| formula | system | theory | remark | result |
|---|---|---|---|---|
| first intermediate in the aqueous cleavage of the Si-N bond of SiH2(NH2)-NHSiH3 (a cluster model of hydrogen-rich nitride or polysilazane) by HF with H3O⁺ | 3 further explicit waters, etchant at 1 mol/L, its parts already together, associative path; at this point: adduct | B3LYP-D4/C-PCM | - | Si-N distance (bond to the leaving group) 1.743 Å; Si-O distance (new bond) 1.985 Å; angle between the new bond and the bond to the leaving group 87 degrees |
| the first intermediate in the aqueous cleavage of the Si-N bond of Si(NH2)2F-NHSiH3 (a cluster model of silicon nitride) by F⁻ | 6 further explicit waters, etchant at 1 mol/L, associative path; at this point: adduct | B3LYP-D4/C-PCM | - | Si-N distance (bond to the leaving group) 1.757 Å; Si-O distance (new bond) 1.920 Å; angle between the new bond and the bond to the leaving group 90 degrees |
| fifth transition state in the aqueous cleavage of the Si-N bond of Si(NH2)F2-NH2 (a cluster model of silicon nitride) by HF | 3 further explicit waters, etchant at 1 mol/L, associative path; at this point: Si-N breaks | B3LYP-D4/C-PCM | - | Si-N distance (bond to the leaving group) 3.015 Å; magnitude of the imaginary frequency 127 cm-1 |
| the fifth transition state in the aqueous cleavage of the Si-N bond of Si(NH2)3-NHSiH3 (a cluster model of silicon nitride) by acetic acid | 3 further explicit waters, etchant at 1 mol/L, associative path; at this point: H transfer | B3LYP-D4/C-PCM | - | Si-N distance (bond to the leaving group) 2.015 Å; magnitude of the imaginary frequency 1001 cm-1 |
| the first transition state in the aqueous cleavage of the Si-N bond of Si(OH)3-NHCH3 (a cluster model of SiCN) by OH⁻ | 3 further explicit waters, etchant at 1 mol/L, associative path; at this point: Si-O forms and H transfer | B3LYP-D4/C-PCM | - | Si-N distance (bond to the leaving group) 1.731 Å; magnitude of the imaginary frequency 147 cm-1; Si-O distance (forming bond) 2.439 Å; angle between the forming bond and the bond to the leaving group 79 degrees |
| fifth transition state in the aqueous cleavage of the Si-N bond of Si(NHSiH3)2F-NHSiH3 (a cluster model of silicon nitride) by water (helped by H3PO4) | 3 further explicit waters, etchant at 1 mol/L, associative path; at this point: H transfer | B3LYP-D4/C-PCM | - | Si-N distance (bond to the leaving group) 1.963 Å; magnitude of the imaginary frequency 462 cm-1 |
| transition state of the gas-phase reaction HN(CH3)2 + Si(OCH3)(OSiH3)3 → CH3OH + Si(OSiH3)3(N(CH3)2) | singlet path, step 1 of 2; second reactant: a molecular model of a methoxy group; surface modeled: silica | ωB97X-D3(BJ) | - | Si-N distance (bond that the reaction forms) 1.88 Å; Si-N Mayer bond order (bond that the reaction forms) 0.79 |
| transition state of the gas-phase reaction Si(CH3)3(NHSi(CH3)3) + cyclo[OSiH2OSiH2OSiH2] → Si(CH3)3(NHSiH2OSiH2OSiH2OSi(CH3)3) | singlet path; second reactant: a molecular model of a siloxane ring of three Si; surface modeled: silica | ωB97X-D3(BJ) | - | Si-N distance (forming bond) 1.80 Å; Si-N Mayer bond order (forming bond) 0.86 |
| gaseous Si(NMe2)2(OH)2 | - | PBE0-D3(BJ) | - | Si-N distance (centre to ligand) 1.701 Å; Si-O distance (centre to ligand) 1.651 Å; intrinsic atomic orbital charge on the central Si 1.65 e; Bader charge on the central Si 3.21 e |
| third intermediate in the aqueous cleavage of the Si-N bond of Si(NH2)3-N(SiH3)2 (a cluster model of silicon nitride) by F⁻ with NH4⁺ | 3 further explicit waters, etchant at 1 mol/L, its parts already together, associative path; at this point: adduct | B3LYP-D4/C-PCM | - | Si-N distance (bond to the leaving group) 1.853 Å |
| second transition structure along the aqueous pathway for H$_{3}$PO$_{4}$-facilitated Si–N scission by water in silicon nitride modeled as a Si(NH$_{2}$)$_{3}$-N(SiH$_{3}$)$_{2}$ cluster | 3 further explicit waters, etchant at 1 mol/L, associative path; at this point: 2 H transfers | B3LYP-D4/C-PCM | - | Si-N distance (bond to the leaving group) 1.749 Å; magnitude of the imaginary frequency 965 cm-1 |
| first transition state in the aqueous cleavage of the Si-N bond of Si(NH2)2-NH in the ring Si(NH2)2NH(SiH2NH) (a cluster model of silicon nitride) by HF | 3 further explicit waters, etchant at 1 mol/L, associative path; at this point: Si-F forms | B3LYP-D4/C-PCM | - | Si-N distance (bond to the leaving group) 1.725 Å; magnitude of the imaginary frequency 99 cm-1; Si-F distance (forming bond) 2.677 Å; angle between the forming bond and the bond to the leaving group 166 degrees |
| second transition state of the Si-N bond-breaking wet-etch reaction between aqueous HCl and Si(NHSiH$_{3}$)$_{2}$F-NHSiH$_{3}$ (SiN_x cluster model) | 3 further explicit waters, etchant at 1 mol/L, its parts already together, associative path; at this point: Si-N breaks | B3LYP-D4/C-PCM | - | Si-N distance (bond to the leaving group) 2.714 Å; magnitude of the imaginary frequency 76 cm-1 |
| fourth transition state in the aqueous cleavage of the Si-N bond of Si(NH2)3-NHSi(NH2)3 (a cluster model of silicon nitride) by water (helped by H3PO4) | 3 further explicit waters, etchant at 1 mol/L, associative path; at this point: Si-N breaks | B3LYP-D4/C-PCM | - | Si-N distance (bond to the leaving group) 3.113 Å; magnitude of the imaginary frequency 32 cm-1 |
| the intermediate in the aqueous cleavage of the Si-N bond of Si(NH2)3-N(SiH3)2 (a cluster model of silicon nitride) by OH⁻ | 3 further explicit waters, etchant at 1 mol/L, associative path; at this point: adduct | B3LYP-D4/C-PCM | - | Si-N distance (bond to the leaving group) 1.807 Å; Si-O distance (new bond) 1.847 Å; angle between the new bond and the bond to the leaving group 89 degrees |
| transition state of the second step of aqueous silicon–nitrogen bond cleavage by OH⁻ in the silicon nitride model compound Si(OH)$_{3}$–N(SiH$_{3}$)$_{2}$ | 3 further explicit waters, etchant at 1 mol/L, associative path; at this point: Si-N breaks and H transfer | B3LYP-D4/C-PCM | - | Si-N distance (bond to the leaving group) 2.429 Å; magnitude of the imaginary frequency 209 cm-1 |
| second intermediate in the aqueous cleavage of the Si-N bond of Si(NH2)3-N(CH3)SiH3 (a cluster model of SiCN) by F⁻ | 3 further explicit waters, etchant at 1 mol/L, associative path; at this point: adduct | B3LYP-D4/C-PCM | - | Si-N distance (bond to the leaving group) 2.079 Å; Si-F distance (new bond) 1.732 Å; angle between the new bond and the bond to the leaving group 177 degrees |
| first intermediate in the aqueous cleavage of the Si-N bond of Si(OSiH3)2(NH2)-NHSiH3 (a cluster model of silicon oxynitride) by acid hydrolysis with H3O⁺ | 3 further explicit waters, etchant at 1 mol/L, associative path; at this point: adduct | B3LYP-D4/C-PCM | - | Si-N distance (bond to the leaving group) 1.731 Å |
| the third transition state in the aqueous cleavage of the Si-N bond of Si(NH2)2(OH)-NHSiH3 (a cluster model of silicon nitride) by H2F3⁻ | 3 further explicit waters, etchant at 1 mol/L, associative path; at this point: Si-F forms | B3LYP-D4/C-PCM | - | Si-N distance (bond to the leaving group) 1.730 Å; magnitude of the imaginary frequency 111 cm-1; Si-F distance (forming bond) 2.679 Å; angle between the forming bond and the bond to the leaving group 172 degrees |
| the fourth transition state in the aqueous cleavage of the Si-N bond of Si(NH2)2(OH)-NHSiH3 (a cluster model of silicon nitride) by water (helped by ethylenediamine) | 3 further explicit waters, etchant at 1 mol/L, associative path; at this point: Si-N breaks | B3LYP-D4/C-PCM | - | Si-N distance (bond to the leaving group) 2.500 Å; magnitude of the imaginary frequency 133 cm-1 |
| INT2 structure on the aqueous-phase pathway for Si–N scission of Si(CH$_{3}$)(NH$_{2}$)$_{2}$-NHSiH$_{3}$ (a molecular model of SiCN) by the HF$_{2}$⁻ anion | 3 further explicit waters, etchant at 1 mol/L, associative path; at this point: adduct | B3LYP-D4/C-PCM | - | Si-N distance (bond to the leaving group) 1.869 Å; Si-F distance (new bond) 1.739 Å; angle between the new bond and the bond to the leaving group 88 degrees |
| second transition state in the aqueous cleavage of the Si-N bond of Si(NH2)2-NH in the ring Si(NH2)2NH(SiH2NH) (a cluster model of silicon nitride) by HF2⁻ | 3 further explicit waters, etchant at 1 mol/L, associative path; at this point: Si-N breaks | B3LYP-D4/C-PCM | - | Si-N distance (bond to the leaving group) 2.380 Å; magnitude of the imaginary frequency 83 cm-1 |
| the first transition state in the aqueous cleavage of the Si-N bond of Si(NH2)3-NHBH2 (a cluster model of SiBN) by F⁻ | 3 further explicit waters, etchant at 1 mol/L, associative path; at this point: Si-F forms | B3LYP-D4/C-PCM | - | Si-N distance (bond to the leaving group) 1.781 Å; magnitude of the imaginary frequency 126 cm-1; Si-F distance (forming bond) 2.457 Å; angle between the forming bond and the bond to the leaving group 178 degrees |
| third transition state in the aqueous cleavage of the Si-N bond of SiF3-N(SiH3)2 (a cluster model of silicon nitride) by F⁻ | 3 further explicit waters, etchant at 1 mol/L, associative path; at this point: 3 H transfers | B3LYP-D4/C-PCM | - | Si-N distance (bond to the leaving group) 1.925 Å; magnitude of the imaginary frequency 678 cm-1 |
| first transition state in the aqueous cleavage of the Si-N bond of SiH3-NHSiH3 (a cluster model of hydrogen-rich nitride or polysilazane) by water | 3 further explicit waters, in pure water, associative path; at this point: Si-O forms and 4 H transfers | B3LYP-D4/C-PCM | - | Si-N distance (bond to the leaving group) 1.949 Å; magnitude of the imaginary frequency 916 cm-1; Si-O distance (forming bond) 2.047 Å; angle between the forming bond and the bond to the leaving group 175 degrees |
| the first intermediate in the aqueous cleavage of the Si-N bond of Si(CH2SiH3)(OH)2-NHSiH3 (a cluster model of SiCN) by F⁻ | 3 further explicit waters, etchant at 1 mol/L, associative path; at this point: adduct | B3LYP-D4/C-PCM | - | Si-N distance (bond to the leaving group) 1.760 Å; Si-F distance (new bond) 1.801 Å; angle between the new bond and the bond to the leaving group 86 degrees |
| the third transition state in the aqueous cleavage of the Si-N bond of SiH2(NH2)-NHSiH3 (a cluster model of hydrogen-rich nitride or polysilazane) by F⁻ | 3 further explicit waters, etchant at 1 mol/L, associative path; at this point: Si-O forms | B3LYP-D4/C-PCM | - | Si-N distance (bond to the leaving group) 1.784 Å; magnitude of the imaginary frequency 166 cm-1; Si-O distance (forming bond) 2.434 Å; angle between the forming bond and the bond to the leaving group 178 degrees |
| first intermediate in the aqueous cleavage of the Si-N bond of Si(NHSiH3)F2-NHSiH3 (a cluster model of silicon nitride) by water | 3 further explicit waters, in pure water, associative path; at this point: adduct | B3LYP-D4/C-PCM | - | Si-N distance (bond to the leaving group) 1.739 Å; Si-O distance (new bond) 1.904 Å; angle between the new bond and the bond to the leaving group 91 degrees |
| the second intermediate in the aqueous cleavage of the Si-N bond of Si(NH2)3-NH2 (a cluster model of silicon nitride) by HF with acetic acid | 3 further explicit waters, etchant at 1 mol/L, its parts already together, associative path; at this point: adduct | B3LYP-D4/C-PCM | - | Si-N distance (bond to the leaving group) 1.867 Å; Si-F distance (new bond) 1.703 Å; angle between the new bond and the bond to the leaving group 88 degrees |
| first intermediate of aqueous Si-N bond cleavage by H2O, assisted by H$_{3}$PO$_{4}$, in Si(NHSiH$_{3}$)(NH$_{2}$)$_{2}$-NH$_{2}$ (silicon nitride cluster model) | 3 further explicit waters, etchant at 1 mol/L, associative path; at this point: adduct | B3LYP-D4/C-PCM | - | Si-N distance (bond to the leaving group) 1.757 Å; Si-O distance (new bond) 1.898 Å; angle between the new bond and the bond to the leaving group 89 degrees |
| gas-phase reaction Hf(N(CH3)2)4 + cyclo[NHSiH2NHSiH2] → Hf(NHSiH2NHSiH2N(CH3)2)(N(CH3)2)3 | second reactant: a molecular model of a silazane ring of two Si; surface modeled: silicon nitride | ωB97X-D3(BJ) | a structure keeps a stray imaginary mode | Si-N distance (reacting bond in the second reactant) 1.73 Å; Si-N Mayer bond order (reacting bond in the second reactant) 1.05; Hirshfeld charge on the Si at the reaction site in the second reactant 0.42 e |
| second transition state in the aqueous cleavage of the Si-N bond of Si(OH)3-NHCH3 (a cluster model of SiCN) by acid hydrolysis with H3O⁺ | 3 further explicit waters, etchant at 1 mol/L, associative path; at this point: Si-N breaks and H transfer | B3LYP-D4/C-PCM | - | Si-N distance (bond to the leaving group) 2.619 Å; magnitude of the imaginary frequency 70 cm-1 |